Compound & Symmetry & Method & K$_{0}$ [GPa] \\
\hline
orthorhombic N$_{6}$Ti$_{5}$ & Cmme, orthorhombic & DFT (PBEsol) & 253 \\
orthorhombic BC$_{3}$Ta$_{4}$ & Cmcm, orthorhombic & r2SCAN meta-GGA & 324 \\
tetragonal AgOSbTh & P4/nmm, tetragonal & r2SCAN meta-GGA & 101 \\
monoclinic MgRhSn$_{2}$ & C2/m, monoclinic & r2SCAN meta-GGA & 84 \\